First-principles data

gas-phase dissociative ionization e⁻ + HfI(NMe2)3 → HfI(NMe2)2⁺ + NMe2 + 2 e⁻ by B2GP-PLYP-D3(BJ)//ωB97X-D3(BJ) (remark: not checked against measurements) -> thermochemical threshold energy at 0 K 10.22 eV
gas-phase dissociative electron attachment e⁻ + SiH3Et → SiH3⁻ + C2H5 by r²SCAN-D4//ωB97X-D3(BJ) (remark: not checked against measurements) -> thermochemical threshold energy at 0 K 1.96 eV
gas-phase dissociative ionization e⁻ + Cu(acac)(CNMe) → Cu(CNMe) + acac⁺ (rearranged) + 2 e⁻, CNMe: methyl isocyanide, acac: acetylacetonato by B2GP-PLYP-D3(BJ)//ωB97X-D3(BJ) (remark: not checked against measurements) -> thermochemical threshold energy at 0 K 12.99 eV
the gas-phase ion-pair formation e⁻ + Ir(acac)(C4H6) → Ir(C4H6)⁺ + acac⁻ + e⁻, acac: acetylacetonato, ligand: butadiene by B2GP-PLYP-D3(BJ)//ωB97X-D3(BJ) (remark: not checked against measurements) -> thermochemical threshold energy at 0 K 8.78 eV
the gas-phase dissociative ionization e⁻ + BBrI → BBr + I⁺ + 2 e⁻ by CCSD(T)//ωB97X-D3(BJ) (remark: not checked against measurements) -> thermochemical threshold energy at 0 K 12.07 eV
gas-phase dissociative ionization e⁻ + Ir(EtCp)(CO) → Ir(EtCp) + CO⁺ + 2 e⁻ by r²SCAN-D4//ωB97X-D3(BJ) (remark: not checked against measurements; a ground state's spin is unsure) -> thermochemical threshold energy at 0 K 17.15 eV
the gas-phase dissociative electron attachment e⁻ + WO2(NH2) → WO2 + NH2⁻ by PBE0-D3(BJ)//ωB97X-D3(BJ) (remark: not checked against measurements) -> thermochemical threshold energy at 0 K 4.11 eV
dissociative electron attachment to gas-phase SiH3(CF3) forming CF3⁻ and SiH3 by B2GP-PLYP-D3(BJ)//ωB97X-D3(BJ) (remark: not checked against measurements) -> thermochemical threshold energy at 0 K 1.90 eV
the gas-phase dissociative ionization e⁻ + SiMe2Br → SiMe2 + Br⁺ + 2 e⁻ by r²SCAN-D4//ωB97X-D3(BJ) (remark: not checked against measurements) -> thermochemical threshold energy at 0 K 15.27 eV
gas-phase dissociative ionization e⁻ + Ru(EtCp)Et(CO)2 → RuEt(CO)2⁺ + EtCp + 2 e⁻ by ωB97M-V//ωB97X-D3(BJ) (remark: not checked against measurements) -> thermochemical threshold energy at 0 K 10.73 eV
O atom elimination from NiOI upon gas-phase electron capture to leave the NiI⁻ anion by ωB97M-V//ωB97X-D3(BJ) (remark: not checked against measurements; a ground state's spin is unsure) -> thermochemical threshold energy at 0 K 1.60 eV
gas-phase ion-pair formation e⁻ + AlCl2(OiPr) → AlCl2⁻ + OiPr⁺ (rearranged) + e⁻ by CCSD(T)//ωB97X-D3(BJ) (remark: not checked against measurements) -> thermochemical threshold energy at 0 K 8.33 eV
the gas-phase dissociative ionization e⁻ + GaCl(OEt) → GaCl + OEt⁺ (rearranged) + 2 e⁻ by PBE0-D3(BJ)//ωB97X-D3(BJ) (remark: not checked against measurements) -> thermochemical threshold energy at 0 K 7.79 eV
MoBr2(CO)⁻ formation through loss of neutral CO in DEA to gaseous MoBr2(CO)2 by CCSD(T)//ωB97X-D3(BJ) (remark: not checked against measurements) -> thermochemical threshold energy at 0 K -0.92 eV
gas-phase dissociative ionization e⁻ + ZrCl4(py) → ZrCl3(py) + Cl⁺ + 2 e⁻, py: pyridine by r²SCAN-D4//ωB97X-D3(BJ) (remark: not checked against measurements) -> thermochemical threshold energy at 0 K 17.62 eV
the gas-phase dissociative ionization e⁻ + AsO2H → As(O)H⁺ (rearranged) + O + 2 e⁻ by r²SCAN-D4//ωB97X-D3(BJ) (remark: not checked against measurements) -> thermochemical threshold energy at 0 K 12.02 eV
gas-phase dissociative ionization e⁻ + GaMe2(iBu) → GaMe2⁺ + iBu + 2 e⁻ by ωB97M-V//ωB97X-D3(BJ) (remark: not checked against measurements) -> thermochemical threshold energy at 0 K 8.99 eV
gas-phase dissociative ionization e⁻ + Pd(allyl)H → PdH + allyl⁺ + 2 e⁻ by ωB97M-V//ωB97X-D3(BJ) (remark: not checked against measurements; unsure, as CCSD(T) disagrees) -> thermochemical threshold energy at 0 K 10.00 eV
gas-phase DI channel e⁻ + PH2 → 2e⁻ + PH⁺ + H by r²SCAN-D4//ωB97X-D3(BJ) (remark: not checked against measurements) -> thermochemical threshold energy at 0 K 13.63 eV
the gas-phase dissociative electron attachment e⁻ + Si(O)Me → SiO + CH3⁻ by PBE0-D3(BJ)//ωB97X-D3(BJ) (remark: not checked against measurements) -> thermochemical threshold energy at 0 K 1.21 eV
gas-phase dissociative electron attachment e⁻ + TeMe(SiH3) → Te(SiH3) + CH3⁻ by CCSD(T)//ωB97X-D3(BJ) (remark: not checked against measurements) -> thermochemical threshold energy at 0 K 2.12 eV
gas-phase DI channel e⁻ + BCl(NH3) → 2e⁻ + B(NH3)⁺ + Cl by ωB97M-V//ωB97X-D3(BJ) (remark: not checked against measurements) -> thermochemical threshold energy at 0 K 10.78 eV
the gas-phase dissociative ionization e⁻ + PhCF3 → Ph + CF3⁺ + 2 e⁻, parent molecule: trifluoromethylbenzene by B2GP-PLYP-D3(BJ)//ωB97X-D3(BJ) (remark: this method's mean absolute error is over its lab check's limit) -> thermochemical threshold energy at 0 K 13.74 eV
F atom elimination from C2F2 upon gas-phase electron capture to leave the C2F⁻ anion, parent molecule: difluoroacetylene by ωB97M-V//ωB97X-D3(BJ) (remark: not checked against measurements) -> thermochemical threshold energy at 0 K 2.21 eV